DFT results

DFT-r2SCAN predicts that the complex formed by an interstitial Li atom and a Si-for-Hf substitution in monoclinic HfO2 (in the q = -1 charge state) has a net Bader charge of one hafnium atom located 3.1 Å from the centre of the defect of 2.63 e, a net Bader charge of one hafnium atom located 3.2 Å from the centre of the defect of 2.63 e, a ⟨q_Bader⟩ over 2 Hf atoms at 3.3 Å from the defect centre of 2.62 e, a net Bader charge of one hafnium atom located 3.8 Å from the centre of the defect of 2.62 e, a net Bader charge of one oxygen atom located 3.9 Å from the centre of the defect of -1.30 e and a net Bader charge of one oxygen atom located 4.0 Å from the centre of the defect of -1.29 e.